Calculated properties

Q: What does DFT-r2SCAN give for Sn replacing Al in Ru2CoCu4Al (R3m) (sublattice concentration 1/4)?
A: The density of states within about 0.4 eV of the Fermi energy is 0.533 states/eV per atom, the near-E_F spin polarization is -7.25 %, the total spin moment per cell is 13.87 Bohr magnetons and the maximum local spin moment is 2.140 Bohr magnetons.